Computed values

[rev-vdW-DF2] reaction Rh(acac)(CO)2* → Rh(acac)(CO)* + CO* on Rh(111), acac: acetylacetonate: Rh-C bond length in the transition state (breaking bond) = 2.66 Å, ν_imag of the transition state (magnitude, slab frozen) = 197 1/cm, q_Bader(ads) at the TS = -0.44 e, ΔZPE‡ (forward) = -0.02 eV